Computed values

LuY2Cu [P4/mmm] by r²SCAN -> density 6.583 g/cm³, mean distance to the nearest neighbour 3.113 Å, lattice constant a 3.463 Å, lattice constant c 8.754 Å, mean distance from the Lu site to its 12 nearest neighbours 3.561 Å
cubic RhSn2 [Fm-3m, No. 225], (001) in-plane biaxial strain of +2% by r²SCAN -> density 8.678 g/cm³, mean distance to the nearest neighbour 2.766 Å, shortest distance from Sn to its first shell of neighbours 2.766 Å, longest distance from Sn to its first shell of neighbours 2.766 Å, strain normal to the (001) plane -2.043 %; vs measured: unstrained RhSn2 (CoGe2 type): density = 9.39 g/cm³ (low-temperature form)